Relaxed structures from a DFT study of Ni(iPr-amd)2 adsorbed on Al/Ni-terminated NiAl(110) precovered with 7.3 CH3 per nm²

They can include metastable forms and reference structures, such as a clean host or a free molecule. Learned potentials proposed many of the starting structures, and made any amorphous part.

A slab (Al56C28H70N4Ni57, net moment 1 μB), relaxed in rev-vdW-DF2 with the first 56 atoms held:
215
Lattice="14.112 0 0 -4.704 11.6418 0 0 0 27.5" pbc="T T F"
Ni 0 0 6
Ni 7.056 0 6
Al 4.704 0.832 6
Al 11.76 0.832 6
Ni 2.352 1.663 6
Ni 9.408 1.663 6
Al 0 2.495 6
Al 7.056 2.495 6
Ni 4.704 3.326 6
Ni 11.76 3.326 6
Al 2.352 4.158 6
Al 9.408 4.158 6
Ni 0 4.989 6
Ni 7.056 4.989 6
Al -2.352 5.821 6
Al 4.704 5.821 6
Ni 2.352 6.652 6
Ni 9.408 6.652 6
Al 0 7.484 6
Al 7.056 7.484 6
Ni -2.352 8.316 6
Ni 4.704 8.316 6
Al 2.352 9.147 6
Al 9.408 9.147 6
Ni 0 9.979 6
Ni 7.056 9.979 6
Al -2.352 10.81 6
Al 4.704 10.81 6
Ni 3.528 0 8.037
Ni 10.584 0 8.037
Al 1.176 0.832 8.037
Al 8.232 0.832 8.037
Ni 5.88 1.663 8.037
Ni 12.936 1.663 8.037
Al 3.528 2.495 8.037
Al 10.584 2.495 8.037
Ni 1.176 3.326 8.037
Ni 8.232 3.326 8.037
Al -1.176 4.158 8.037
Al 5.88 4.158 8.037
Ni 3.528 4.989 8.037
Ni 10.584 4.989 8.037
Al 1.176 5.821 8.037
Al 8.232 5.821 8.037
Ni -1.176 6.652 8.037
Ni 5.88 6.652 8.037
Al 3.528 7.484 8.037
Al 10.584 7.484 8.037
Ni 1.176 8.316 8.037
Ni 8.232 8.316 8.037
Al -1.176 9.147 8.037
Al 5.88 9.147 8.037
Ni -3.528 9.979 8.037
Ni 3.528 9.979 8.037
Al 1.176 10.81 8.037
Al 8.232 10.81 8.037
Ni 9.45 1.667 10.006
Al -0.06 2.421 9.994
Al 7.098 2.547 9.987
Ni 11.738 3.294 10.029
Al 2.354 4.128 10.032
Al 9.366 4.136 10.035
Al 11.749 5.792 10.014
Ni 4.708 8.37 10.028
Al 9.436 9.112 9.997
Al 2.361 9.183 9.988
Ni 7.126 10.015 10.033
Al -2.393 10.756 10.011
Ni 7.067 0.006 10.104
Al 11.771 0.845 10.138
Al 4.715 0.869 10.124
Ni 2.341 1.655 10.082
Ni 0.007 4.93 10.061
Al 4.715 5.835 10.071
Ni 9.354 6.607 10.079
Ni 2.371 6.671 10.058
Al 0 7.468 10.079
Al 7.081 7.511 10.098
Al 4.767 10.849 10.07
Ni 9.351 11.584 10.053
Ni -2.29 8.293 10.15
Ni -0.004 9.973 10.183
Ni 4.749 3.383 10.273
Ni 7.025 5.023 10.35
Ni 6.101 1.852 11.917
Ni 0.991 3.253 11.851
Ni 10.508 4.875 11.921
Ni 3.404 5.003 11.931
Ni 1.259 8.38 11.885
Ni 3.535 10.021 11.94
Ni -1.366 11.527 11.88
Al 1.093 0.772 12.037
Al 8.387 0.807 12.036
Ni 8.351 3.28 12.021
Ni -1.226 6.535 12.003
Ni 5.84 6.784 11.993
Al 10.578 7.394 11.979
Ni 8.299 8.572 12.013
Al 5.945 9.303 12.034
Ni -3.66 10 12.008
Ni 10.706 0.133 12.149
Al -1.295 4.181 12.069
Al 1.13 5.851 12.092
Al 3.607 7.531 12.098
Ni 12.86 1.71 12.195
Al 3.539 2.424 12.236
Al 1.102 10.972 12.226
Al 8.239 5.844 12.377
Al -1.183 9.091 12.361
Al 5.789 4.293 12.482
Al 10.593 2.563 13.015
Al 8.201 10.956 12.98
C 2.573 8.69 13.536
C 7.496 1.979 13.553
C 0.451 2.211 13.553
C 9.837 8.573 13.56
H 1.47 8.731 13.723
H 6.419 1.955 13.831
H 0.943 3.195 13.754
H 3.224 4.98 13.82
C 2.19 5.408 13.81
H 2.941 9.717 13.795
C -0.941 5.736 13.882
C 5.064 7.228 13.856
H -3.791 9.5 13.928
H 7.886 2.939 13.954
H 10.427 7.766 14.047
H 8.846 8.492 14.039
H 1.083 1.491 14.099
H -0.493 2.218 14.132
H 7.968 1.177 14.158
C 3.458 2.12 14.248
H -0.882 4.669 14.194
H 6.049 6.887 14.181
H 4.936 8.248 14.236
C 0.783 11.183 14.226
H 2.952 8.052 14.343
H 1.614 4.675 14.385
C 8.357 6.01 14.398
H -1.838 6.117 14.37
H -0.074 6.205 14.365
H 2.236 6.322 14.421
H 4.345 6.583 14.374
C -1.138 8.796 14.391
H -0.249 11.507 14.402
H 2.942 1.184 14.498
C 5.645 4.301 14.536
H 6.954 8.756 14.485
Ni 11.588 0.743 14.644
H 6.137 0.297 14.678
H 4.461 2.048 14.678
H 9.328 6.399 14.709
H -1.951 8.145 14.74
H -0.203 8.307 14.7
H 2.932 2.943 14.754
H 8.275 5.002 14.821
H 0.925 10.254 14.787
H -2.855 10.995 14.832
H 4.605 4.427 14.864
H 7.598 6.645 14.876
H -1.21 9.743 14.933
H 5.995 3.377 15.012
H 6.212 5.121 14.981
H 10.673 5.126 14.956
N 10.529 2.436 15.066
N 8.367 11.049 15.068
H 5.925 9.952 15.273
H 12.369 3.347 15.457
C 6.734 9.229 15.451
H 3.228 10.43 15.565
C 0.057 0.065 15.747
C -3.357 10.932 15.814
C 9.594 1.762 15.902
C 11.378 3.353 15.94
H 0.607 3.733 15.904
H 8.231 3.431 15.969
C 10.86 4.779 15.977
H 8.782 9.147 15.953
H -3.528 9.866 16.007
C 7.974 9.904 15.976
N 9.917 0.529 16.103
H 6.392 8.442 16.14
N -0.132 1.22 16.267
C 8.452 2.521 16.533
H 9.925 4.862 16.548
H 11.606 5.437 16.451
H 1.944 1.61 16.551
H 7.54 1.913 16.581
C 3.175 10.78 16.602
H -2.661 11.306 16.572
H 2.397 11.553 16.662
C 0.861 3.402 16.919
C 0.969 1.876 16.996
H 5.189 10.385 17.098
C 4.541 11.271 17.068
H 1.825 3.858 17.193
H 2.85 9.935 17.229
H 11.995 1.842 17.401
C 11.577 2.853 17.375
C 7.82 10.335 17.44
H 7.211 11.245 17.519
H 8.704 2.822 17.56
H 0.097 3.793 17.603
H 12.288 3.526 17.872
H 8.789 10.541 17.914
H 10.65 2.897 17.961
H 7.337 9.527 18.01
C 9.205 0.165 18.505
C 0.959 1.423 18.461
H 1.158 0.346 18.559
H 8.439 0.938 18.649
H 10.178 0.573 18.809
H -0.021 1.632 18.915
H 1.728 1.966 19.032
H 4.258 10.974 19.182
